Calculated properties

SrC6Cl (space group P-3m1, No. 164)
functional: r²SCAN
volume per atom: 15 A^3/atom

vanadium antimonate (space group C2/c, No. 15)
functional: r²SCAN
volume per atom: 13 A^3/atom

Sr2Pd (space group Pnma, No. 62)
functional: r²SCAN
volume per atom: 33 A^3/atom

KMgAlP2 (space group P2/m, No. 10)
functional: HSE06
volume per atom: 23 A^3/atom

Pd5Au2O8 (space group C2/m, No. 12)
functional: r²SCAN
volume per atom: 13 A^3/atom

CaPdO2 (space group C2/m, No. 12)
functional: r²SCAN
volume per atom: 13 A^3/atom

RbAu2In3 (space group P-3m1, No. 164)
functional: r²SCAN
volume per atom: 30 A^3/atom

NiRu3Al4 (space group P4/mmm, No. 123)
functional: LDA
volume per atom: 13 A^3/atom

Y3AlS6 (space group Cmc21, No. 36)
functional: HSE06+D3
volume per atom: 22 A^3/atom

YSbO4 (space group C2/c)
functional: r²SCAN
volume per atom: 12 A^3/atom

GeTe4 (space group I-42d, No. 122)
functional: r2SCAN+rVV10
volume per atom: 35 A^3/atom

Mn2W3O8 (space group P63mc, No. 186)
functional: r2SCAN+U
volume per atom: 12 A^3/atom

La5Ir3 (space group I-4, No. 82)
functional: r²SCAN
volume per atom: 29 A^3/atom

LuAgP2S6 (space group P-31c, No. 163)
functional: HSE06+D3
volume per atom: 21 A^3/atom

CoAl(BO3)2 (space group P21/c, No. 14)
functional: r²SCAN
volume per atom: 8 A^3/atom

GeCOF6 (space group P1, No. 1)
functional: rev-vdW-DF2
volume per atom: 15 A^3/atom

MnCu3 (space group P4/mmm, No. 123)
functional: r²SCAN
volume per atom: 12 A^3/atom

Na2Tl12TiNb6O24 (space group C2/m, No. 12)
functional: HSE06
volume per atom: 22 A^3/atom

Sc6O5 (space group C2/m, No. 12)
functional: r²SCAN
volume per atom: 12 A^3/atom

titanium trialuminide (space group I4/mmm, No. 139)
functional: r²SCAN
volume per atom: 16 A^3/atom

K2HfTe2Br (space group P-3m1, No. 164)
functional: r2SCAN+rVV10
volume per atom: 31 A^3/atom

K5CuO2(O2) (space group Cccm, No. 66)
functional: r2SCAN+U
volume per atom: 20 A^3/atom

NbSI3 (space group C2, No. 5)
functional: r2SCAN+D4
volume per atom: 37 A^3/atom

AlNbO3 (space group P-6m2, No. 187)
functional: r²SCAN
volume per atom: 10 A^3/atom